Simulation summary

the reaction AlCl3* → AlCl2* + Cl* on Al-terminated γ-TiAl(110) precovered with 8.8 CH3 per nm², 1.37 nm² cell | harmonic transition-state theory on rev-vdW-DF2 (remark: this method missed its lab check on clean surfaces' barriers; the surface itself rearranges; the layer rearranges into a lower form than its reference; the layer has a lower arrangement that the search missed; counts from the reactant's rearranged layer; the search may have missed a lower arrangement of the layer; may include a further rebuilding of the surface; the layer is metastable; no saddle, and the path may rise further; may be too fast, as any rise to the separated fragments isn't counted) | base-10 logarithm of the forward reaction rate constant in s⁻¹ at 200 °C: 10.8 | base-10 logarithm of the forward reaction rate constant in s⁻¹ at 300 °C: 11.1 | base-10 logarithm of the forward reaction rate constant in s⁻¹ at 400 °C: 11.2
1.5% biaxially compressed SiO2/Si(001), O atom (bonded to 2 Si at 1.60 to 1.71 Å with an angle of 140°; 3.0 Å from the defect's centre; 1.8 Å into the amorphous SiO2 from the interface) at interstitial O (charge -1; spin moment 1 μB; 4.1 Å into the amorphous SiO2 from the interface) in a stack | r2SCAN ΔSCF on HSE06 geometries (remark: atoms' shifts narrowly missed their lab check; one small model of the interface; the mean of any spin-split line; includes a wider rearrangement of the stack; atoms move off their sites; a lower structure may be missing; not converged with the cell's size) | ΔE_B(O 1s) referenced to the average line position inside the a-SiO2 layer without the defect: -2.04 eV
CdSe in F-43m, #216, under uniaxial tension along [100], all other stress components relaxed | r2SCAN (remark: past the first instability in r2SCAN) | ε_trans along [010] at ε_axial = +27.5%: -9.1 % | ε_trans along [010] at ε_axial = +30%: -9.6 % | ε_trans along [010] at ε_axial = +32.5%: -10.1 % | ε_trans along [010] at ε_axial = +35%: -10.6 % | ε_trans along [010] at ε_axial = +37.5%: -10.9 % | ε_trans along [010] at ε_axial = +40%: -11.3 %
HfI3 + GeH3I abstraction channel of the gas-phase HfI4 + GeH3 reaction | ωB97X-D3(BJ) | length of the reacting Hf–I bond in the first reactant: 2.64 angstrom | MBO of the reacting Hf–I bond in reactant 1: 1.26 | Hirshfeld charge q_Hf in reactant 1: 0.39 e
AlSc in Pm-3m, #221, Pd impurity, element-rich limits at μ_i = μ_i(pure element) or where a vacancy formation energy reaches zero, other compounds neglected | PBEsol on r2SCAN geometries (remark: the same calculation in r2SCAN missed its lab check; may not be converged with the cell's size; this route is in doubt) | Sc-rich equilibrium activation enthalpy of diffusion via V_Sc, with its most stable site as the zero of energy: 3.84 eV | equilibrium E_a for Sc-vacancy-assisted diffusion from the ground-state site, Al-rich: 1.88 eV
β-Si3N4(0001) with surface densities of 6.0 nm⁻² for NH2 and 6.0 nm⁻² for NH, band of the Si-N stretch of NH2 bonded to Hf and Si (the lower in wavenumber of 2 such; one mode per cell) at the reacting site after the step N-H* + HfBr4 → N-HfBr3* + HBr, supercell cross-section 1.5 nm² | r2SCAN+rVV10 (remark: the product may have lower forms) | average interatomic distance in the bonds that stretch: 1.790 angstrom | bond-projected interatomic force constant in Cartesian coordinates: 12.7 eV/Å²
pristine Cu2O(111), F atom (in C5HF6O2; bonded to C; one of 6 alike) of reacted hexafluoroacetylacetone (enol) (split into C5HF6O2 (on Cu) and H (on O)), surface coverage 0.81 nm⁻² | r2SCAN ΔSCF on r2SCAN+rVV10 geometries (remark: not checked against measurements; another termination may be more stable; the surface is metastable, as it has a lower form; includes a rearrangement of the slab; other products may be lower) | initial-state part of the F 1s shift (relative to F bonded to C in gaseous Hhfac, a mean over 6 such atoms): 0.00 eV
bare Rh(111), ordered monolayer of the phosphonic acid C4H11O3P (R-PO(OH)2 → RPO3H* + ½ H2, R = butyl), 4.6 molecules per nm², 2 per cell | optB88-vdW on rev-vdW-DF2 geometries (remark: not checked against measurements) | average reaction energy per adsorbate (uncoated surface and gas as reference, negative = favourable): -1.99 eV
wurtzite GaN, interstitial hydrogen atom complexed with phosphorus on the nitrogen site, spin magnetic moments of 1 and 0 μB in charge states 0 and -1, respectively, metastable in charge state 0 | HISS (remark: one charge is never the lowest (negative U); such values missed their lab check) | Franck–Condon relaxation energy in charge state 0 after a vertical transition from charge state -1: 0.76 eV | Huang-Rhys parameter for charge state 0, from the relaxed geometry of charge state -1: 18 | ħω_eff, charge state q = 0, along the 0/-1 configuration coordinate: 39 meV | Franck–Condon relaxation energy in charge state -1 after a vertical transition from charge state 0: 1.15 eV | Huang-Rhys parameter for charge state -1, from the relaxed geometry of charge state 0: 22 | ħω_eff, charge state q = -1, along the 0/-1 configuration coordinate: 49 meV
2H-AlN, titanium on the aluminum site complexed with oxygen on the nitrogen site, charge -1, spin 3/2, about C1 symmetry, nucleus: N with 4 Al at 1.85 to 1.91 Å, 3.51 Å from the atom with the most spin | HSE06 | ¹⁴N isotropic hyperfine coupling constant: 14.4 MHz | dipolar hyperfine coupling T of ¹⁴N (A∥ = A_iso + 2T): 1.05 MHz | C_Q(¹⁴N): -0.25 MHz | η: 0.38 | local spin population from Voronoi analysis: 0.084 electrons | net s-electron spin within the atom's projector augmented-wave sphere: 0.014 electrons
bare β-Ga2O3(010), surface Ga atom (bonded to 3 O, and to O of the adsorbate; 0.1 Å below the adsorbate-free surface's top heavy atom) beside intact adsorbed iPrOH, coverage 0.73 per nm² | r2SCAN on r2SCAN+rVV10 geometries (remark: the surface is metastable, as it has a lower form) | Bader charge on Ga in the ground state: 1.88 e | Bader charge on Ga in the core-hole state, including the charge of the hole: 2.28 e
amorphous In-Ga-O with In:Ga = 1:5, O atom (bonded to 1 In and 2 Ga at 1.83 to 2.16 Å), melt-quench model no. 4, without defects | r2SCAN with semicore states (remark: such values missed their lab check; a learned potential made the glass; the sign means little, as η is near 1) | ¹⁷O QCC (C_Q): 3.54 MHz